Simulation summary

r2SCAN+rVV10 predicts that the band of the antisymmetric deformation of CH3 bonded to O (4 modes per cell) at the reacting site after the step O-H* + O-Hf(OMe)3* → (O)2Hf(OMe)2* + MeOH (earlier: Hf(OMe)4 monomer binds at O-H and loses OMe as MeOH) on OH-terminated amorphous SiO2 (4.1 OH nm⁻²) (1.5 nm² cell) (remark: such values missed their lab check in r2SCAN+rVV10; one small patch, and a learned potential made the glass; the product may have lower forms) has an intensity-weighted band center in the harmonic approximation of 1491 cm-1 and a harmonic wavenumber after deuteration (H → D) of 1075 cm-1.
HSE06 on r2SCAN geometries gives an O atom (bonded to 4 In at 2.11 to 2.25 Å) in amorphous form of In2O3 (defect-free, quenched sample 6) (remark: such values missed their lab check; a learned potential made the glass) a nuclear quadrupole coupling constant C_Q of ¹⁷O of 2.25 MHz.
HSE gives Ta in an interstitial position (Ta_{i}) in Si2CN4 (Aea2, no. 41) (remark: a lower state may be missing; spin-orbit coupling matters here, and is left out; less sure for a partly filled d or f shell; a charge may not be stable; the host's gap may be too narrow; this method missed its lab check) a (+/0) charge transition level above the VBM of 2.59 eV, a (+/0) charge transition level below the CBM of 3.19 eV, a (0/-) charge transition level above the VBM of 2.78 eV and a (0/-) charge transition level below the CBM of 3.00 eV.
LDA gives antipolar o-HfO2 (Pbca) with 6.25% Mg cation substitution compensated by 3.12% vacancies on the O sublattice (clamped to the polar phase's (111) plane at +2% biaxial strain, in its own lowest orientation, one quasi-random Hf30Mg2O62 cell) (remark: not checked against measurements) a pseudocubic short-axis length of 5.023 angstrom, a b_pc (a_pc ≤ b_pc ≤ c_pc) of 5.038 angstrom and a longest pseudocubic lattice constant of 5.202 angstrom.
r2SCAN+rVV10 gives the reaction La-O + H2O → La-OH + H-O of one molecule with one La-O bond in amorphous La2Hf2O7 (at one 2.5 Å bond picked for a low product, with the attacked La bonded to 7 O, and the leaving O to 2 Hf and 1 La at angles of 105° and 108° to the bond, at the transition state) (remark: a learned potential made the glass; other bonds change too; the attacked bond doesn't fully break) a QTAIM charge of the attacked La center of 2.16 e, a QTAIM charge of the leaving O atom of -1.35 e, a Bader charge of the molecule-derived O of -1.31 e and a net atomic charge of the transferred H from Bader analysis of 0.64 e.
r2SCAN on r2SCAN+rVV10 geometries gives one Kr atom in amorphous Nb2O5 network (at one cell's lowest site, centred 2.72 Å from the nearest atom of the undisturbed glass, closest contact Kr to O 2.92 Å) (remark: not checked against measurements; a learned potential made the glass) a solution energy E_sol (gas-phase reference, negative = bound) of 0.68 eV.
GGA-PBEsol gives the band of the rock of CH3 bonded to Si (mixed with the rock of CH3 bonded to Mo and Si; the higher in wavenumber of 2 such; one mode per cell) at the reacting site after the step SiHMe3 → SiMe3* + H* on pristine Mo(110) slab (1.1 nm² cell) (remark: such values missed their lab check in r2SCAN+rVV10; the product may have lower forms) a vibrational frequency in the harmonic approximation of 791 cm-1.
ωB97M-V/SMD//B3LYP-D4 predicts that the aqueous-phase oxidation of Ge(SiH3)F2-SiH3 (a cluster representing SiGe) at the Ge-Si bond by the HO2⁻ ion (3 further explicit waters, etchant at 1 mol/L, multistep oxidation) (remark: this method missed its lab check; no saddle was found, so a constrained structure stands in for it) has an electronic energy of the third saddle point (Ge-Si breaking) relative to the separated-reactant limit of -65.2 kJ mol⁻¹.
DD-PBE0 on HSE06 geometries predicts that S on O's site next to Sc on Hf's site in monoclinic HfO2 (P21/c) (charge 0, spin 1/2, on the O site with 3 Hf at a mean 2.08 Å, about C1 symmetry, nucleus: O with 3 Hf at 2.08 to 2.15 Å, 2.99 Å from the atom with the most spin) (remark: this charge is never the stable one) has an a_iso(¹⁷O) of -7.20 MHz, an axial component of the ¹⁷O hyperfine tensor, (A∥ − A_iso)/2 of -4.22 MHz, an electric quadrupole interaction constant eQV_zz/h of O-17 of 1.80 MHz and a spin density integrated over the atom's Voronoi cell of 0.029 electrons.
PBE0-D3(BJ)//ωB97X-D3(BJ) predicts that the gas-phase ion-pair formation e⁻ + Cu(acac)(NMe3) → Cu(NMe3)⁺ + acac⁻ + e⁻ (acac: acetylacetonato) (remark: not checked against measurements) has a minimum energy thermochemically required for the reaction at 0 K of 6.87 eV.
r2SCAN+rVV10 gives the reaction N-H* + InCp → N-In* + CpH (first ligand exchange) on β-Si3N4(0001) (NH2: 6.0/nm², NH: 6.0/nm²) (1.50 nm² cell) (remark: not checked against measurements) an energy of adsorption of the unreacted species (exothermic taken as negative) of -0.43 eV, an E_rxn (non-interacting reactants to non-interacting products) of 0.93 eV, an energy of the separated products relative to the separated reactants for the best site identified of 0.79 eV, a reaction energy from isolated reactants to adsorbed products (before desorption) of 0.46 eV and an energy change on desorption of the product molecule (adsorbed → gas) of 0.47 eV.
r2SCAN on HSE06 geometries predicts that the Te-Ge pair (TeSi–GeSi) in diamond cubic Si (charge +1, spin 1/2, about C3v symmetry, nucleus: Si with 4 Si at 2.35 to 2.36 Å, 10.06 Å from the atom with the most spin, mean of 3 alike) (remark: probably depends on the cell's size; sensitive to the k-mesh) has a spin density integrated over the atom's Voronoi cell of 0.005 electrons.
optB88-vdW//rev-vdW-DF2 gives the reaction CH2C(CH)CH2* → CH2C(C)CH2* + H* on Al/Cu-terminated η2-CuAl(001) (axes b < c < a) (remark: the same calculation in rev-vdW-DF2 missed its lab check) a barrier height from the adsorbed reactant to the transition state of 1.52 eV.
LAK on r2SCAN geometries predicts that an O atom (of a hydroxyl; neighbours Ga at 2.02 Å (which has 5 O), Ga at 2.04 Å (6 O), Ga at 2.23 Å (5 O); H at 0.969 Å; 0.97 Å from the defect) at interstitial H (charge -1; as a hydroxyl; nearest metals Ga at 2.4 Å, Ga at 2.5 Å, In at 2.6 Å, Ga at 2.7 Å and In at 2.9 Å) in amorphous In-Ga-Zn oxide (In:Ga:Zn = 2:3:1) (remark: such values missed their lab check; a learned potential made the glass; it may ionize in a larger cell; metals trap two of the electrons, and in HSE06 such forms are almost never as stable as charge +1; the sign means little, as η is near 1) has a nuclear quadrupole coupling constant C_Q of ¹⁷O of -6.96 MHz and a η_Q of 0.82.
HSE gives the vacancy-S pair (VC–SC) in 4H-SiC (P6_3mc, no. 186) (on the hexagonal site of C and the quasi-cubic site of C, net spin 0 μB at charge +2 and 1 μB at charge +1) (remark: from an extrapolated curve; such barriers missed their lab check, and real ones can be far lower) a classical e⁻ capture barrier (CCD curve crossing, q_initial = +2) of 0.36 eV.
harmonic transition-state theory on r2SCAN+rVV10//rev-vdW-DF2 gives the reaction SiH4* → SiH3* + H* on Co/Si-terminated CoSi(100) precovered with 1.9 (Cp) per nm² (1.56 nm² cell) (remark: the same calculation in rev-vdW-DF2 missed its lab check on clean surfaces' barriers; the slab's lower magnetic state isn't used) a 200 °C forward rate constant, log10(k/s⁻¹) of 11.9, a 300 °C forward rate constant, log10(k/s⁻¹) of 12.2, a 400 °C forward rate constant, log10(k/s⁻¹) of 12.4, a 300 °C reverse rate constant per site at unit coverages, log10(k/s⁻¹) of 8.0 and a decadic logarithm of the reactive sticking coefficient at 300 °C in the absence of blocking by the layer of 0.0.
ωB97M-V//ωB97X-D3(BJ) predicts that the gas-phase dissociative ionization e⁻ + As(NH2)(OtBu)2 → As(OtBu)2 + NH2⁺ + 2 e⁻ (remark: not checked against measurements) has a minimum energy thermochemically required for the reaction at 0 K of 14.20 eV.
HSE gives the La-Hf pair (LaZr–HfZr) in monoclinic ZrO2 (charge 0, spin 1/2, about C1 symmetry, nucleus: Zr with 7 O at 2.04 to 2.25 Å, 3.19 Å from the atom with the most spin) (remark: a lower, rearranged state exists; the isotropic part is numerically unsure by about 3 MHz; the isotropic part lacks core polarization) a ⁹¹Zr isotropic hyperfine coupling constant of 4.59 MHz.
GGA-PBEsol predicts that diffusion of the pair of substitutional S and a vacancy on Si sites along the (211) twin boundary in C11b WSi2 (remark: not checked against measurements) has an E_seg relative to the same defect in bulk WSi2 (negative = bound) of -1.14 eV.
r²SCAN gives an O atom (bonded to 1 In and 2 Ga; to 3 Ga without the defect; 3.64 Å from the defect) at interstitial H (charge -1; as a hydroxyl; nearest metals Ga at 2.4 Å, In at 2.6 Å, Ga at 2.7 Å, Ga at 2.8 Å and Ga at 3.1 Å) in a-InGaO (In:Ga = 1:2) (remark: not checked against measurements; a learned potential made the glass; metals trap two of the electrons, and in HSE06 such forms are almost never as stable as charge +1; includes a lasting rearrangement of the glass; without the cell's charged background, about 0.2 eV higher per unit of positive charge; with the core hole its sign may differ) an initial-state O 1s binding energy relative to the average for oxygen in the defect-free film of -0.32 eV and an initial-state O 1s core-level binding energy shift relative to the same atom in the defect-free structure of -0.37 eV.
DD-PBE0 on HSE06 geometries predicts that the Be-B pair (Be_{i}–B_{Ga}) in wurtzite GaN (charge +1, spin 1/2, about Cs symmetry, nucleus: Ga with 4 N at 1.93 to 2.04 Å, 3.25 Å from the atom with the most spin, mean of 2 alike) (remark: this charge is never the stable one) has a nuclear quadrupole coupling constant (NQCC) of gallium-69 of 18.3 MHz and a spin density integrated over the atom's Voronoi cell of 0.007 electrons.
r2SCAN molecular dynamics gives the recoil ejection of Br from the surface of initially bare Ge(100), with buckled dimers (p(2×2)), then modified (added HBr: 1.6 per nm²) (kick along the outward normal to the Br atom, which has 1 Br-Ge bond to the surface and is outermost, 1.28 nm² cell at 0 K) (remark: this method missed its lab check on differences between elements' cohesive energies; from the kinematics of one elastic head-on hit from behind, so not a sputtering threshold) an E_min for He ions to deliver the threshold recoil of 20.8 eV, an E_min for Ne ions to deliver the threshold recoil of 5.88 eV, an E_min for Ar ions to deliver the threshold recoil of 4.26 eV, an E_min for Kr ions to deliver the threshold recoil of 3.79 eV, an E_min for Xe ions to deliver the threshold recoil of 4.02 eV and a threshold electron energy for knock-on ejection of 123 keV.
r²SCAN gives a Zn atom (bonded to 4 O; 2.47 Å from the defect) at interstitial H (charge +1; as a hydroxyl; nearest metals Zn at 2.3 Å, Zn at 2.5 Å, Zn at 2.5 Å, Zn at 2.6 Å and Ga at 2.8 Å) in non-crystalline In–Ga–Zn oxide with [In]:[Ga]:[Zn] = 2:1:3 (remark: not checked against measurements; a learned potential made the glass; without the cell's charged background, about 0.2 eV higher per unit of positive charge; with the core hole its sign may differ) an initial-state Zn 1s binding energy relative to the average for zinc in the defect-free film of -0.26 eV and an initial-state Zn 1s core-level binding energy shift relative to the same atom in the defect-free structure of 0.11 eV.
LC-ωPBE-D3(BJ)/SMD//B3LYP-D4 with no outer waters gives the aqueous conversion of [Ta(HPO4)(H2PO4)(OH)3]⁻ (distorted octahedral, singlet, ligand bound by 3 phosphoryl O, protonated at phosphoryl O ×3) to [Ta(HPO4)(H2PO4)(OH)3(H2O)]⁻ (pentagonal bipyramidal, singlet, ligand bound by 3 phosphoryl O, protonated at phosphoryl O ×3) (balanced by liquid water; ligand, in any protonation state: phosphate) (remark: not checked against measurements) a change in standard Gibbs free energy at 25 °C of 23.8 kJ mol⁻¹.